Calculated properties

At the r²SCAN+rVV10 level, AgBC4N4 [P-43m] (+1.6% biaxial strain in the (001) plane) shows an onset of strong absorption (10 per μm) of 4.672 eV, a reflectance at 589 nm of 6.146 %, a refractive index at 589 nm of 1.659, an extinction coefficient at 589 nm of 0.000, a refractive index at 193 nm of 1.621 and an extinction coefficient at 193 nm of 0.007.
According to M08-HX, orthorhombic AuSbS₂ [Pnma] (at 3 GPa) has an onset of strong absorption (10 per μm) of 4.406 eV, a reflectance at 589 nm of 24.66 %, a refractive index at 589 nm of 2.973, an extinction coefficient at 589 nm of 0.000, a refractive index at 193 nm of 2.902 and an extinction coefficient at 193 nm of 2.432.
At the HSE level, orthorhombic ZrTeF₂ [Pmmn] shows an onset of strong absorption (10 per μm) of 2.305 eV, a reflectance at 589 nm of 34.17 %, a refractive index at 589 nm of 3.803, an extinction coefficient at 589 nm of 0.202, a refractive index at 193 nm of 1.385 and an extinction coefficient at 193 nm of 1.565.
According to HSE, cubic Pb₂ZrCaO₆ [F-43m] has an onset of strong absorption (10 per μm) of 4.911 eV, a reflectance at 589 nm of 13.61 %, a refractive index at 589 nm of 2.169, an extinction coefficient at 589 nm of 0.000, a refractive index at 193 nm of 2.259 and an extinction coefficient at 193 nm of 1.310.
At the SCAN level, monoclinic Al₄CaBaO₈ [Pm] shows an onset of strong absorption (10 per μm) of 5.713 eV, a reflectance at 589 nm of 8.468 %, a refractive index at 589 nm of 1.821, an extinction coefficient at 589 nm of 0.000, a refractive index at 193 nm of 2.108 and an extinction coefficient at 193 nm of 0.289.
At the GGA-PBEsol level, orthorhombic AgH₂OCl [Pmma] shows an onset of strong absorption (10 per μm) of 3.789 eV, a reflectance at 589 nm of 12.03 %, a refractive index at 589 nm of 2.062, an extinction coefficient at 589 nm of 0.016, a refractive index at 193 nm of 1.933 and an extinction coefficient at 193 nm of 0.692.
According to r²SCAN, orthorhombic Sn₂Al₂AgLiSe₈ [Imm2] (+1.5% uniaxial strain parallel to [001]) has an onset of strong absorption (10 per μm) of 2.588 eV, a reflectance at 589 nm of 25.26 %, a refractive index at 589 nm of 2.978, an extinction coefficient at 589 nm of 0.335, a refractive index at 193 nm of 1.938 and an extinction coefficient at 193 nm of 2.297.
At the GGA-PBEsol level, chalcopyrite magnesium silicon arsenide [I-42d] (-4.5% (100) biaxial strain) shows an onset of strong absorption (10 per μm) of 2.082 eV, a reflectance at 589 nm of 39.19 %, a refractive index at 589 nm of 4.284, an extinction coefficient at 589 nm of 0.509, a refractive index at 193 nm of 1.330 and an extinction coefficient at 193 nm of 2.484.